DFT results

According to r2SCAN molecular dynamics, one impact of a neutral 50 eV Ar atom on reconstructed variant of F-bearing amorphous SiO2 (incident along the normal, aimed at a point 0.1 Å from the highest Si atom, on a line that passes 0.89 Å from F 0.8 Å above the top and 0.10 Å from Si 0.4 Å below the top, slab at 0 K, at the moment of the greatest force on the projectile) (remark: one trajectory, not a mean; a learned potential made the glass) has a force on the projectile of 42.6 eV/Å, a distance from the projectile to the nearest Si atom of 1.54 Å, a depth of the projectile (below the host's highest atom, negative above it) of -0.89 Å and a kinetic energy of the projectile of 11.44 eV.
At the r2SCAN molecular dynamics level, one impact of a neutral 25 eV Br atom on amorphous Si3N4 bearing fluorine and NH in a rearranged geometry (incident along the normal, aimed at a point 0.1 Å from the highest Si atom, on a line that passes 0.69 Å from F 0.6 Å above the top and 0.10 Å from Si 0.8 Å below the top, slab at 0 K, at the moment of the greatest force on the projectile) (remark: one trajectory, not a mean; a learned potential made the glass) shows a force on the projectile of 17.7 eV/Å, a distance from the projectile to the nearest F atom of 1.65 Å, a depth of the projectile (below the host's highest atom, negative above it) of -1.84 Å and a kinetic energy of the projectile of 17.16 eV.